DFT results

| Compound | Case | Theory | Remark | Arrhenius activation energy of molecular desorption (250 °C) [eV] | Log10 of the prefactor of molecular desorption in s⁻¹ (250 °C) | Log10 of the rate constant of molecular desorption in s⁻¹ (150 °C) | Log10 of the rate constant of molecular desorption in s⁻¹ (250 °C) | Log10 of the rate constant of molecular desorption in s⁻¹ (350 °C) |
|---|---|---|---|---|---|---|---|---|
| Ru(0001) (clean surface) | bis(cyclopentadienyl)dimethylhafnium adsorbed on a full inhibitor layer of acetylacetone (enol) (bound by Hacac → C5H7O2* + ½ H2; 2.5 per nm²), lateral cell area: 1.57 nm² | transition-state theory on r2SCAN+rVV10 | not checked against measurements; with estimated vibrations | 0.83 | 17.8 | 7.9 | 9.8 | 11.1 |